We ran optB86b-vdW on monoclinic Zn4Mg2S3Se3 in Pm, no. 6 and found that its calculated largest energy gap near the Fermi level is 1.829 eV and its calculated occupied-unoccupied gap is 1.829 eV.
When 4H-BaRuO3 in P63/mmc is calculated with PBEsol+DMFT, the largest long-lived d-shell local moment in the paramagnetic state is 0.747 μB and the highest instantaneous on-site magnetic moment of the d electrons is 1.688 μB.
When a S atom occupying a F lattice site in trigonal rubidium hexafluorozirconate in P-3m1, no. 164 (substitution level 1/18) is calculated with GGA-PBEsol, the calculated largest energy gap near the Fermi level is 3.539 eV and the calculated occupied-unoccupied gap is 0.622 eV.
When the (110) surface of BaGaTaO5 in C2/c (10.7 Å film) is calculated with rev-vdW-DF2, the VBM depth below vacuum is 5.5 eV.